{"formula": "Sc2GaAl5N8", "sg": "Cm", "case": "neutral Al vacancy (site 2 of 4), 64-atom cell, from the pure elements", "xc": "mBEEF", "remark": "doubtful: it includes the strain energy of another functional's geometry", "formation energy [eV]": 9.38}
{"formula": "CaPtZnAl2", "sg": "I4mm", "case": "(100) surface, 12.4 Å film", "xc": "HSE06", "remark": "doubtful: it includes the strain energy of another functional's geometry", "surface energy [J/m2]": 1.19}
{"formula": "Al5 Ni2 Ru1 Ti2 (101) surface", "sg": "P4/mmm", "case": "d_slab = 11.4 Å", "xc": "r2SCAN+rVV10", "work function [eV]": 3.98}
{"formula": "Ag1 Cl3 Na2", "sg": "I4/mmm", "case": "neutral Na-site vacancy (VNa), cell size N_atoms = 30", "xc": "HSE06", "remark": "doubtful: a hybrid seldom loses a moment, so this one has probably kept a false state from its start", "theoretical widest gap near the Fermi level [eV]": 3.811, "theoretical gap between filled and empty levels [eV]": 0.000, "net spin moment of the cell [μB]": 0.000, "largest spin moment on one atom [μB]": 0.000}
{"formula": "Mo1 Ru2 Si3 Zr3", "sg": "Cm", "case": "neutral Si-site vacancy (VSi) (next to 1 Mo, 2 Ru and 6 Zr), supercell size: 27 atoms, reference: pure elements", "xc": "HSE06", "remark": "doubtful: it includes the strain energy of another functional's geometry", "formation energy [eV]": 4.32}
{"formula": "Ag2 Ge1 Hg1 Se2 Te2 (110) surface", "sg": "Fmm2", "case": "d_slab = 6.1 Å", "xc": "PBEsol", "remark": "doubtful: the cells may differ in a second way, such as a distortion that only some of them made, so their differences needn't come from the stated change", "electron affinity [eV]": 4.39}
{"formula": "Sc2GeTe4", "sg": "P-1", "case": "(001) surface, 19.2 Å film", "xc": "r2SCAN", "surface energy [J/m2]": 0.86}
{"formula": "Co1 Ni2 Pd1", "sg": "R3m", "xc": "r2SCAN", "lowest optical phonon at the zone centre (negative if imaginary) [cm⁻¹]": 74.37}
{"formula": "Cu1 K2 Nb1 Se4 (010) surface", "sg": "Fddd", "case": "d_slab = 16.7 Å", "xc": "LDA", "ionization energy [eV]": 4.75}
{"formula": "monoclinic BaThP2O8", "sg": "C2/c, no. 15", "case": "neutral Th antisite on the Ba site, 48-atom cell, from the pure elements", "xc": "r2SCAN+D3(BJ)-ATM", "formation energy [eV]": 5.17}
{"formula": "Ba1 N6", "sg": "P21/m", "case": "Ge-on-N substitution (GeN) (site 5 of 6), 1-in-48 replacement", "xc": "LDA", "remark": "doubtful: it includes the strain energy of another functional's geometry", "substitution energy [eV]": 4.68}
{"formula": "Ag4 Au5 In2", "sg": "Pbam", "xc": "PBEsol", "remark": "without LO-TO splitting", "highest zone-center phonon frequency [cm-1]": 165}
{"formula": "GaAl3Sb4", "sg": "Pm", "xc": "r2SCAN", "lattice constant a [Å]": 7.168, "lattice constant b [Å]": 4.346, "lattice constant c [Å]": 7.528}
{"formula": "Ca2 Ge4 Nb1 Pt3", "sg": "P-4m2", "case": "neutral H interstitial (H_i), supercell size: 30 atoms, reference: pure elements", "xc": "HSE06", "remark": "doubtful: it includes the strain energy of another functional's geometry", "formation energy [eV]": 0.20}
{"formula": "Ba5 S6 Sr1", "sg": "C2/m", "xc": "PBEsol", "formation energy [eV/atom]": -2.16}
{"formula": "Au7 Pd2", "sg": "P-31m", "case": "In-on-Au substitution (InAu) (next to 6 Au and 6 Pd), 1-in-21 replacement", "xc": "r2SCAN", "remark": "doubtful", "density of states within about 0.4 eV of the Fermi level [states/eV per atom]": 0.312}
{"formula": "Mo2 S8 Sn1 V1", "sg": "P3m1", "case": "In-on-Mo substitution (In_Mo) (site 1 of 2), 1-in-6 replacement", "xc": "rVV10", "remark": "doubtful", "net spin moment of the cell [μB]": 2.581}
{"formula": "Cd1 S2 Sn1 (11-20) surface", "sg": "P63mc", "case": "d_slab = 9.9 Å", "xc": "r2SCAN", "surface energy [J/m2]": 0.16}
{"formula": "Au2 Mg1 Sc2 (100) surface", "sg": "P4/mbm", "case": "d_slab = 11.5 Å", "xc": "MS-B86bl", "remark": "doubtful: the cells may differ in a second way, such as a distortion that only some of them made, so their differences needn't come from the stated change", "density of states within about 0.2 eV of the Fermi level [states/eV per atom]": 0.710}
{"formula": "SbSeCl", "case": "S substituting for Se in a sheet, 1 in 10", "xc": "mBEEF", "electron affinity [eV]": 4.93}
{"formula": "Al1 Ni2 Ti2", "sg": "P4/mbm", "xc": "PBEsol", "elastic constant C33 [GPa]": 237.2, "elastic constant C44 [GPa]": 79.52, "Poisson's ratio (Hill average)": 0.304, "longitudinal speed of sound in a polycrystal [km/s]": 6.657, "transverse speed of sound in a polycrystal [km/s]": 3.529, "elastic Debye temperature [K]": 492.0}
{"formula": "Rb2MgCl2I2", "sg": "I4/mmm", "xc": "SevenNet-l3i5+D3(BJ) (machine-learned potential)", "shear modulus (Hill average) [GPa]": 9.11, "Young's modulus (Hill average) [GPa]": 23.87, "elastic constant C11 [GPa]": 37.38, "elastic constant C12 [GPa]": 19.83, "elastic constant C13 [GPa]": 9.91, "elastic constant C33 [GPa]": 35.72}
{"formula": "Ru1 Ta4 (100) surface", "sg": "I4/m", "case": "d_slab = 3.6 Å", "xc": "r2SCAN", "work function [eV]": 4.06}
{"formula": "ZrIr2Ni", "sg": "P4/mmm", "case": "Fe substituting for Ni, 1 in 8", "xc": "MACE-MPA-0 (machine-learned potential)", "substitution energy [eV]": 0.64}